Relaxed structures from a DFT study of interstitial C near the interface of amorphous HfO2 on amorphous In3GaZn2O8

They can include metastable forms and reference structures, such as a clean host or a free molecule. Learned potentials proposed many of the starting structures, and made any amorphous part.

A periodic cell (CGa10Hf40In30O160Zn20, charge +4), relaxed in HSE06:
261
Lattice="11 0 0 0 11 0 0 0 26.6804" pbc="T T T"
In 1.641 9.39 0.239
O 4.257 5.736 0.279
Zn 7.034 3.222 0.513
O 4.959 0.026 0.577
O 7.034 5.463 0.65
O 3.344 8.278 0.682
In 9.609 1.797 0.76
Ga 0.76 4.108 0.765
O 10.532 5.521 0.948
O 0.34 7.909 1.169
Zn 4.773 1.829 1.311
O 7.535 9.803 1.469
O 8.782 7.413 1.605
Zn 6.918 7.891 1.712
O 8.556 3.363 1.775
In 9.616 9.544 1.783
O 0.608 10.327 1.873
O 0.361 2.748 2.049
O 1.874 5.048 2.04
In 4.576 9.535 1.956
In 3.616 6.44 2.085
In 8.756 5.369 2.22
In 1.629 1.057 2.332
Ga 0.641 6.466 2.395
Zn 7.057 0.354 2.486
O 9.191 0.67 2.552
O 3.384 2.13 2.639
O 6.311 2.225 2.587
O 5.25 7.656 2.732
O 2.953 10.43 2.999
O 2.045 7.336 3.246
Zn 2.992 3.875 3.356
Zn 8.187 2.361 3.516
O 4.543 5.033 3.551
O 5.62 10.551 3.584
Zn 5.966 3.753 3.737
O 10.327 5.969 3.656
In 1.452 9.202 3.744
O 7.423 5.277 3.859
O 10.25 9.204 3.87
Zn 4.131 0.732 4.009
In 0.117 3.464 4.083
O 0.691 1.308 4.343
In 9.894 0.197 4.601
In 5.677 6.642 4.621
O 7.334 8.091 4.553
In 9.296 7.497 4.683
O 9.26 3.331 4.809
O 7.892 0.639 4.853
O 1.854 4.063 4.889
In 6.628 9.851 5.338
O 6.712 3.164 5.589
O 3.495 1.282 5.665
Ga 7.922 4.621 5.657
O 3.795 6.966 5.667
O 1.811 9.346 5.776
In 1.555 0.979 6.344
In 2.638 5.341 6.33
O 6.523 5.794 6.29
O 4.759 9.665 6.376
O 10.631 0.015 6.539
O 9.878 7.941 6.567
Ga 3.314 8.499 6.56
In 7.571 1.451 6.815
Zn 5.422 3.46 7.048
O 9.12 5.207 6.973
Ga 4.294 0.325 7.086
Zn 0.304 9.14 7.05
O 7.476 10.348 7.163
O 5.595 1.522 7.488
O 1.024 5.462 7.541
O 3.942 4.456 7.589
In 10.648 3.925 7.847
O 0.869 2.211 7.928
O 9.086 2.333 7.866
Ga 9.159 6.871 7.858
O 2.723 0.183 7.99
Zn 6.226 6.061 8.146
O 2.733 8.081 8.244
In 10.181 0.554 8.572
O 7.58 7.429 8.678
O 6.367 4.114 8.793
O 0.413 9.761 8.892
In 7.051 9.553 9.034
Zn 1.448 6.693 9.052
O 10.37 6.925 9.258
Zn 2.115 1.884 9.416
Zn 5.5 1.293 9.539
O 5.1 10.369 9.514
In 2.521 9.714 9.597
O 7.382 1.325 9.71
In 4.327 4.445 9.682
O 8.994 10.031 9.735
In 7.994 3.355 9.806
O 9.974 4.203 9.802
O 4.003 2.416 9.879
O 5.263 6.408 9.852
O 2.652 5.655 10.293
Ga 10.444 8.77 10.268
O 10.401 1.204 10.503
O 1.261 8.03 10.72
O 2.302 0.416 10.782
Ga 9.787 5.892 10.81
In 6.999 7.003 11.002
O 6.648 9.009 11.116
O 1.649 2.949 11.187
O 8.008 5.234 11.192
In 3.792 7.151 11.2
In 8.509 0.57 11.273
O 9.164 7.644 11.318
O 3.576 9.13 11.484
Ga 5.186 10.081 11.507
In 10.615 3 11.641
Zn 0.72 0.351 11.84
O 8.531 2.683 11.823
In 3.569 1.873 11.935
O 4.076 4.058 12.072
In 2.038 4.761 12.131
O 10.768 9.67 12.105
O 5.447 0.844 12.16
O 10.87 5.194 12.17
O 5.422 6.729 12.572
In 1.294 8.307 12.813
Zn 8.072 4.191 12.945
O 8.02 10.648 13.007
In 9.103 8.769 13.098
O 10.868 1.49 13.179
O 2.618 6.601 13.171
Ga 4.998 5.067 13.274
O 2.688 1.007 13.618
O 5.208 9.828 13.647
O 6.407 4.069 13.806
O 10.689 7.458 13.867
O 1.261 3.932 13.961
Zn 5.885 8.034 14.029
O 7.736 7.693 14.105
Hf 6.389 0.365 14.209
O 9.21 4.591 14.448
Hf 10.983 5.561 14.394
Zn 3.406 10.338 14.371
Zn 9.84 0.749 14.737
Hf 1.244 2.025 14.702
O 2.235 8.755 14.686
O 4.347 5.281 15.007
O 5.254 1.906 15.093
Hf 3.183 6.976 15.339
O 8.126 0.392 15.378
O 0.569 10.996 15.425
Zn 8.303 6.696 15.59
O 10.489 2.456 15.68
O 4.912 7.979 15.723
Hf 5.868 3.873 15.77
O 1.514 5.926 15.83
O 5.888 10.717 16.183
O 2.522 2.369 16.252
O 10.028 5.925 16.287
O 7.526 2.768 16.375
O 7.014 5.394 16.425
O 3.195 10.656 16.365
Hf 9.273 3.848 16.461
Hf 1.388 9.731 16.676
Hf 4.379 1.204 16.812
O 7.667 7.91 17.087
Hf 7.858 0.886 17.297
O 2.559 7.799 17.314
O 10.858 8.259 17.34
Hf 5.876 8.927 17.278
O 4.724 3.423 17.383
O 0.18 4.112 17.63
Hf 0.649 6.373 17.639
O 9.581 10.658 17.655
Hf 2.041 3.284 17.936
O 5.971 1.261 18.275
O 9.282 2.037 18.27
O 8.671 4.605 18.275
Hf 9.11 8.791 18.319
Hf 7.098 5.967 18.387
O 5.327 7.274 18.418
O 7.305 10.045 18.491
O 1.414 10.591 18.521
O 3.411 1.857 18.685
O 2.239 5.176 18.737
O 4.668 9.759 18.796
O 0.924 2.074 19.093
Hf 3.547 8.043 19.2
Hf 10.541 0.506 19.266
Hf 5.229 2.945 19.407
Hf 10.1 3.638 19.445
O 6.173 4.683 19.522
O 10.716 5.864 19.536
O 8.387 7.15 19.467
O 1.513 7.7 19.763
O 10.177 9.377 19.941
Hf 2.635 0.558 20.077
Hf 6.219 10.953 20.118
O 6.826 2.197 20.443
Hf 1.553 5.757 20.631
O 9.933 1.917 20.713
O 3.709 6.67 20.692
O 4.582 1.058 20.762
O 8.827 4.483 20.85
O 2.989 9.588 20.799
O 0.779 0.111 21.01
O 0.581 3.966 21.001
O 7.993 10.87 20.987
Hf 9.35 6.376 21.115
O 4.358 3.703 21.176
Hf 0.788 9.028 21.213
O 2.371 1.927 21.637
O 5.847 9.606 21.705
Hf 7.379 3.477 21.814
O 0.15 6.971 21.903
Hf 0.425 2.118 22.02
O 8.01 7.7 21.955
Hf 4.383 5.498 22.208
O 6.413 5.234 22.362
O 2.285 5.604 22.537
Hf 8.04 9.653 22.482
Hf 4.125 2.193 22.657
Hf 4.065 9.216 22.658
O 10.128 9.384 22.74
O 2.039 8.531 22.875
O 6.165 2.325 23.141
O 3.983 0.124 23.183
O 8.78 2.748 23.164
O 8.866 5.595 23.19
O 4.978 7.271 23.393
Hf 7.197 6.754 23.534
O 0.616 0.671 23.698
O 4.186 4.141 23.732
O 0.403 3.233 23.762
Hf 1.343 6.867 23.799
O 8.561 10.983 24.124
O 7.29 8.686 24.258
Hf 9.71 4.175 24.441
Hf 7.505 1.738 24.539
Hf 10.448 10.248 24.544
O 3.233 2.001 24.622
O 3.865 9.23 24.839
O 6.086 0.224 24.897
O 10.822 5.983 24.938
O 2.827 6.35 25.007
Hf 4.087 0.203 25.28
Hf 1.159 1.899 25.259
O 6.157 5.891 25.313
O 0.549 8.534 25.254
O 8.046 3.505 25.45
Hf 3.846 4.19 25.684
O 8.221 6.385 25.675
Hf 4.433 7.435 25.652
Hf 7.244 9.934 26.007
O 10.769 0.59 26.12
O 10.637 3.188 26.155
C 7.132 5.896 26.165
O 9.259 9.2 26.18
O 2.313 0.319 26.387
O 2.141 3.472 26.398
Hf 10.111 7.252 26.381
O 7.84 1.051 26.537
O 5.222 2.997 26.512
O 6.012 8.38 26.632

A periodic cell (CGa10Hf40In30O160Zn20, charge +3, net moment 1 μB), relaxed in HSE06:
261
Lattice="11 0 0 0 11 0 0 0 26.6804" pbc="T T T"
C 5.729 5.805 0.214
In 1.578 9.371 0.247
Zn 7.079 3.288 0.289
O 4.402 5.589 0.48
O 4.838 0.141 0.572
Ga 0.767 4.123 0.747
O 3.284 8.238 0.679
In 9.576 1.803 0.834
O 10.537 5.523 0.921
O 6.587 5.16 0.991
O 0.201 7.974 1.197
Zn 4.738 1.929 1.274
O 7.516 9.755 1.408
O 8.663 7.3 1.5
Zn 6.83 7.808 1.518
O 8.447 3.353 1.725
In 9.601 9.486 1.747
In 4.616 9.597 1.909
O 0.627 10.372 1.893
O 1.879 5.147 1.972
O 0.352 2.788 2.057
In 8.73 5.323 2.169
In 3.513 6.606 2.171
Zn 7.119 0.429 2.321
In 1.633 1.095 2.374
Ga 0.563 6.51 2.357
O 9.153 0.56 2.52
O 3.345 2.217 2.6
O 6.168 2.252 2.714
O 5.236 7.723 2.728
Zn 6.004 4.191 2.814
O 2.997 10.473 3.006
Zn 2.954 3.951 3.329
O 1.917 7.382 3.298
O 4.479 5.149 3.468
O 5.704 10.627 3.511
O 10.269 5.962 3.622
In 1.431 9.288 3.727
O 7.374 5.275 3.848
Zn 4.242 0.864 3.918
O 10.213 9.21 3.863
Zn 7.646 2.381 4.036
In 0.034 3.498 4.059
O 0.653 1.336 4.336
In 9.849 0.235 4.549
In 5.675 6.635 4.625
O 7.312 8.063 4.641
In 9.283 7.5 4.675
O 9.195 3.356 4.781
O 1.793 4.106 4.848
O 7.884 0.623 4.992
In 6.613 9.871 5.3
O 3.475 1.292 5.582
O 3.769 6.95 5.647
Ga 7.891 4.609 5.678
O 6.863 3.058 5.814
O 1.798 9.376 5.768
In 1.541 0.981 6.3
In 2.627 5.318 6.32
O 6.468 5.735 6.3
O 4.728 9.664 6.303
O 10.608 0.029 6.515
Ga 3.293 8.495 6.523
O 9.886 7.926 6.562
Ga 4.255 0.327 6.983
In 7.565 1.369 7.043
Zn 5.415 3.438 7.023
O 9.109 5.205 6.992
Zn 0.28 9.161 7.021
O 7.399 10.274 7.202
O 5.527 1.485 7.517
O 3.92 4.404 7.577
O 1.03 5.456 7.554
O 0.887 2.211 7.916
In 10.65 3.925 7.856
Ga 9.175 6.867 7.861
O 2.72 0.192 7.952
O 9.13 2.326 7.958
Zn 6.25 6.037 8.158
O 2.761 8.079 8.229
In 10.267 0.557 8.576
O 7.593 7.395 8.703
O 6.359 4.1 8.818
O 0.44 9.754 8.878
Zn 1.468 6.702 9.046
In 7.036 9.501 9.067
O 10.384 6.929 9.262
Zn 2.142 1.878 9.394
Zn 5.446 1.225 9.533
In 2.58 9.715 9.576
O 5.048 10.305 9.579
O 7.349 1.295 9.659
In 4.334 4.435 9.669
O 9.005 10.016 9.726
In 8.001 3.346 9.804
O 9.989 4.209 9.817
O 4.006 2.411 9.895
O 5.274 6.405 9.864
O 2.668 5.647 10.289
Ga 10.467 8.766 10.258
O 10.41 1.189 10.517
O 1.283 8.023 10.703
O 2.318 0.406 10.765
Ga 9.805 5.892 10.815
In 7.013 6.984 11.023
O 6.654 8.992 11.143
In 8.501 0.549 11.235
O 1.655 2.938 11.184
O 8.028 5.223 11.207
In 3.804 7.14 11.207
O 9.178 7.64 11.324
In 10.618 2.992 11.638
O 3.557 9.109 11.555
Ga 5.18 10.055 11.556
Zn 0.742 0.351 11.838
O 8.522 2.659 11.8
In 3.58 1.869 11.937
O 4.085 4.05 12.079
In 2.049 4.75 12.124
O 10.797 9.665 12.094
O 5.458 0.835 12.17
O 10.888 5.189 12.172
O 5.439 6.724 12.587
In 1.339 8.318 12.796
Zn 8.088 4.172 12.945
O 8.044 10.653 12.996
In 9.133 8.773 13.096
O 10.891 1.495 13.177
O 2.629 6.587 13.172
Ga 5.008 5.059 13.279
O 2.701 0.996 13.612
O 5.237 9.824 13.661
O 6.423 4.065 13.807
O 10.725 7.467 13.853
O 1.286 3.93 13.966
Zn 5.911 8.025 14.048
O 7.767 7.706 14.118
Hf 6.412 0.374 14.213
O 9.245 4.575 14.431
Hf 0.014 5.571 14.388
Zn 3.428 10.338 14.379
Zn 9.864 0.741 14.724
Hf 1.267 2.026 14.705
O 2.261 8.753 14.685
O 4.362 5.282 15.01
O 5.272 1.906 15.097
Hf 3.202 6.98 15.344
O 8.148 0.401 15.369
O 0.589 10.983 15.413
Zn 8.325 6.705 15.604
O 10.516 2.439 15.678
O 4.931 7.987 15.733
Hf 5.889 3.885 15.777
O 1.538 5.931 15.832
O 5.92 10.728 16.19
O 2.547 2.368 16.251
O 10.052 5.93 16.265
O 7.55 2.779 16.361
Hf 9.305 3.844 16.441
O 7.007 5.422 16.42
O 3.217 10.661 16.363
Hf 1.409 9.729 16.676
Hf 4.408 1.204 16.828
O 7.691 7.913 17.108
Hf 7.88 0.893 17.294
O 2.569 7.808 17.315
O 10.872 8.261 17.349
Hf 5.896 8.938 17.293
O 4.743 3.422 17.379
O 0.213 4.119 17.61
Hf 0.666 6.374 17.647
O 9.592 10.662 17.653
Hf 2.08 3.293 17.936
O 9.306 2.055 18.243
O 8.697 4.637 18.225
O 6.014 1.274 18.285
Hf 9.13 8.798 18.342
Hf 7.131 5.993 18.393
O 5.342 7.3 18.417
O 7.329 10.057 18.514
O 1.432 10.606 18.508
O 3.443 1.862 18.686
O 2.255 5.187 18.744
O 4.681 9.783 18.785
O 0.957 2.086 19.084
Hf 3.558 8.069 19.202
Hf 10.57 0.517 19.254
Hf 5.277 2.971 19.414
Hf 10.12 3.654 19.425
O 6.148 4.744 19.501
O 10.733 5.867 19.529
O 8.387 7.183 19.524
O 1.525 7.703 19.782
O 10.194 9.405 19.939
Hf 2.639 0.579 20.08
Hf 6.258 10.968 20.145
O 6.858 2.233 20.47
Hf 1.567 5.758 20.644
O 9.944 1.924 20.679
O 8.776 4.478 20.733
O 3.759 6.708 20.68
O 4.599 1.062 20.761
O 2.992 9.608 20.785
O 0.782 0.114 21.005
O 0.56 3.983 21.018
O 4.337 3.716 21.115
O 7.979 10.825 21.077
Hf 9.353 6.337 21.16
Hf 0.775 9.029 21.237
O 2.352 1.937 21.639
O 5.845 9.56 21.691
Hf 7.492 3.459 21.891
O 0.176 6.936 21.929
Hf 0.393 2.117 22.048
O 8.03 7.556 22.135
Hf 4.469 5.517 22.154
O 6.446 5.154 22.526
O 2.367 5.623 22.529
Hf 7.973 9.523 22.526
Hf 4.139 2.197 22.605
Hf 4.05 9.226 22.631
O 10.117 9.343 22.731
O 2.045 8.525 22.861
O 6.186 2.286 23.125
O 8.875 2.621 23.147
O 8.926 5.391 23.052
O 3.972 0.146 23.159
O 4.882 7.276 23.422
O 4.167 4.104 23.615
O 0.58 0.659 23.687
O 0.419 3.227 23.786
Hf 7.312 6.569 23.833
Hf 1.417 6.829 23.814
O 8.526 10.858 24.149
O 7.213 8.593 24.314
Hf 7.53 1.662 24.492
Hf 9.721 4.216 24.49
Hf 10.452 10.196 24.541
O 3.238 2.056 24.618
O 3.806 9.268 24.791
O 6.075 0.192 24.885
O 10.993 5.89 24.907
O 2.874 6.231 25.137
O 0.564 8.483 25.218
Hf 4.07 0.246 25.262
Hf 1.097 1.875 25.269
O 8.004 3.47 25.305
O 8.492 6.261 25.425
Hf 3.79 4.116 25.526
O 5.829 5.819 25.522
Hf 4.409 7.532 25.538
Hf 7.277 9.921 25.972
O 10.696 0.581 26.112
O 9.275 9.168 26.147
O 10.608 3.167 26.188
O 2.244 0.256 26.26
Hf 10.03 7.155 26.273
O 5.189 3.006 26.424
O 2.126 3.443 26.392
O 7.815 1.054 26.536
O 5.841 8.576 26.616

A periodic cell (CGa10Hf40In30O160Zn20, charge +2), relaxed in HSE06:
261
Lattice="11 0 0 0 11 0 0 0 26.6804" pbc="T T T"
In 1.798 9.207 0.241
O 4.449 5.603 0.308
O 4.143 0.162 0.584
O 3.533 8.176 0.624
Ga 0.829 4.139 0.725
In 9.674 1.895 0.881
O 10.47 5.542 0.905
C 6.267 9.204 0.884
O 7.24 10.032 1.027
Zn 4.865 1.868 1.109
O 0.351 7.877 1.15
O 7.029 5.61 1.645
In 9.893 9.447 1.765
O 0.901 10.306 1.817
O 1.939 5.115 1.924
O 0.528 2.723 1.962
In 3.679 6.453 2.021
In 4.499 9.602 2.123
Zn 5.954 4.185 2.33
O 8.78 7.697 2.315
O 9.209 0.355 2.382
In 1.747 1.076 2.445
O 6.354 2.312 2.43
In 8.935 5.313 2.396
Ga 0.741 6.5 2.385
Zn 7.237 0.49 2.497
O 3.496 2.217 2.562
Zn 6.916 7.511 2.573
O 9.088 3.234 2.747
O 5.065 7.673 3.047
O 2.148 7.417 3.161
O 3.041 10.498 3.297
Zn 3.012 3.902 3.372
O 4.619 5.019 3.431
O 5.75 10.747 3.549
O 10.587 5.886 3.668
In 1.553 9.193 3.892
O 10.417 9.232 3.95
Zn 4.292 0.992 3.971
Zn 7.697 2.58 3.975
In 10.943 3.54 4.035
O 0.636 1.358 4.307
O 7.961 5.664 4.294
In 9.901 0.199 4.541
In 9.211 7.473 4.556
O 7.142 8.11 4.674
O 7.948 0.729 4.843
O 1.816 4.015 4.823
In 5.482 6.542 4.838
In 6.549 9.917 5.356
O 3.454 1.366 5.606
O 7.007 3.133 5.693
O 9.739 3.66 5.67
O 3.651 6.885 5.811
Ga 8.05 4.697 5.889
O 1.792 9.239 5.917
In 1.505 1.149 6.317
In 2.5 5.209 6.37
O 6.271 5.533 6.398
O 4.686 9.69 6.374
O 10.617 0.079 6.522
O 9.776 7.939 6.487
Ga 3.295 8.463 6.69
In 7.598 1.443 6.931
Ga 4.221 0.39 7.009
Zn 5.462 3.566 6.956
Zn 0.176 9.175 7.002
O 7.444 10.369 7.157
O 5.558 1.554 7.418
O 8.751 5.303 7.496
O 3.798 4.242 7.574
O 0.909 5.531 7.557
In 10.505 3.963 7.713
O 2.674 0.266 7.948
O 0.821 2.274 7.948
Ga 9.097 7.051 7.921
O 9.042 2.306 8.066
Zn 6.357 6.034 8.239
O 2.849 8.078 8.416
In 10.262 0.587 8.593
O 7.494 7.584 8.713
O 6.304 4.065 8.831
O 0.417 9.762 8.866
Zn 1.409 6.731 9.058
In 7.001 9.678 9.078
O 10.343 7.044 9.28
Zn 2.084 1.962 9.411
Zn 5.419 1.338 9.469
O 5.001 10.406 9.544
In 4.288 4.458 9.63
In 2.532 9.796 9.585
O 7.286 1.254 9.718
O 8.998 10.056 9.729
In 7.992 3.359 9.775
O 9.999 4.236 9.811
O 3.959 2.442 9.904
O 5.262 6.397 9.863
O 2.631 5.671 10.274
Ga 10.441 8.808 10.281
O 10.402 1.212 10.533
O 1.245 8.043 10.738
O 2.272 0.465 10.769
Ga 9.766 5.917 10.784
In 6.984 7.072 11.022
In 3.762 7.206 11.108
O 6.605 9.079 11.141
O 1.629 2.984 11.201
O 7.981 5.279 11.162
In 8.5 0.591 11.257
O 9.13 7.675 11.342
O 3.529 9.162 11.532
Ga 5.131 10.134 11.529
In 10.589 3.045 11.599
O 8.492 2.71 11.778
Zn 0.723 0.393 11.878
In 3.545 1.923 11.945
O 4.036 4.084 12.086
In 2.014 4.802 12.125
O 10.761 9.706 12.108
O 5.407 0.887 12.197
O 10.852 5.253 12.17
O 5.374 6.772 12.547
In 1.288 8.332 12.806
Zn 8.048 4.23 12.903
O 8.026 10.695 13.011
In 9.099 8.809 13.108
O 10.808 1.545 13.166
O 2.581 6.613 13.185
Ga 4.972 5.108 13.255
O 2.606 1.017 13.577
O 5.18 9.862 13.643
O 6.386 4.103 13.77
O 10.672 7.51 13.885
O 1.221 3.955 13.957
Zn 5.852 8.064 13.985
O 7.707 7.734 14.089
Hf 6.364 0.398 14.195
Zn 3.37 10.373 14.335
O 9.188 4.618 14.416
Hf 10.961 5.597 14.378
Zn 9.782 0.766 14.695
Hf 1.186 2.053 14.688
O 2.214 8.779 14.675
O 4.332 5.299 14.998
O 5.225 1.926 15.061
Hf 3.153 6.986 15.32
O 8.094 0.385 15.386
O 0.497 10.99 15.381
Zn 8.288 6.726 15.563
O 10.433 2.458 15.672
Hf 5.853 3.881 15.74
O 4.892 7.99 15.677
O 1.484 5.946 15.816
O 5.852 10.744 16.147
O 2.482 2.405 16.213
O 10.001 5.949 16.271
O 3.118 10.725 16.295
O 7.511 2.772 16.351
Hf 9.24 3.883 16.433
O 7.016 5.402 16.384
Hf 1.356 9.743 16.623
Hf 4.366 1.211 16.804
O 7.666 7.924 17.072
Hf 5.848 8.946 17.209
Hf 7.833 0.893 17.3
O 4.726 3.394 17.33
O 2.543 7.826 17.275
O 10.819 8.278 17.368
O 0.136 4.106 17.598
Hf 0.637 6.399 17.638
O 9.54 10.645 17.677
Hf 2.002 3.291 17.902
O 5.975 1.26 18.262
O 9.253 2.027 18.282
O 8.625 4.597 18.258
Hf 7.078 5.999 18.348
Hf 9.069 8.776 18.349
O 5.323 7.341 18.38
O 7.274 10.03 18.485
O 1.333 10.613 18.463
O 3.386 1.876 18.637
O 4.548 9.85 18.565
O 2.222 5.171 18.657
O 0.886 2.087 19.088
Hf 10.52 0.52 19.239
Hf 3.558 8.094 19.177
Hf 5.26 2.96 19.388
Hf 10.055 3.635 19.424
O 6.04 4.777 19.408
O 10.7 5.842 19.494
O 8.382 7.122 19.463
O 1.486 7.668 19.664
Hf 2.601 0.578 20.008
O 10.029 9.417 20.073
Hf 6.099 10.816 20.072
O 6.826 2.301 20.471
Hf 1.588 5.747 20.573
O 3.669 6.62 20.584
O 4.564 1.034 20.689
O 9.873 1.9 20.749
O 2.869 9.602 20.67
O 8.804 4.419 20.848
O 0.758 0.121 20.947
O 0.578 3.978 20.941
O 4.335 3.666 21.099
Hf 9.376 6.304 21.107
O 5.427 9.235 21.077
Hf 0.843 9.026 21.154
O 7.706 10.806 21.215
O 2.369 1.917 21.572
O 0.207 6.914 21.86
Hf 0.437 2.148 21.962
Hf 7.427 3.402 21.959
O 8.184 7.693 21.968
Hf 4.471 5.484 22.085
O 6.49 5.197 22.349
Hf 8.55 9.611 22.445
O 2.36 5.564 22.456
Hf 4.097 9.117 22.522
Hf 4.133 2.152 22.593
O 2.136 8.47 22.773
O 10.547 9.345 22.798
O 4.138 0.067 23.078
O 8.916 5.549 23.131
O 6.076 2.362 23.227
O 4.972 7.283 23.155
O 0.617 0.812 23.571
O 8.546 2.798 23.565
O 4.127 4.111 23.597
Hf 7.28 6.754 23.605
O 0.301 3.283 23.707
Hf 1.419 6.804 23.697
O 7.336 8.851 23.996
O 8.963 10.813 24.125
Hf 9.645 4.252 24.532
O 3.198 1.939 24.566
Hf 10.925 10.269 24.643
O 4.134 9.127 24.724
O 0.013 5.859 24.857
O 5.934 5.979 25.023
O 2.924 6.253 24.982
Hf 1.113 2.033 25.139
Hf 7.03 2.281 25.066
Hf 4.005 0.096 25.159
O 6.088 0.333 25.153
O 0.688 8.318 25.183
Hf 3.897 4.224 25.542
O 8.453 6.664 25.454
Hf 4.506 7.32 25.5
Hf 7.711 10.173 25.534
O 1.982 10.685 25.479
O 8.037 3.909 25.796
O 10.88 0.765 26.157
O 5.371 2.961 26.197
O 10.631 3.286 26.181
Hf 10.221 7.162 26.178
O 2.191 3.516 26.293
O 9.517 9.24 26.29
O 8.101 1.164 26.389
Zn 7.109 5.474 26.435
O 6.301 8.527 26.492
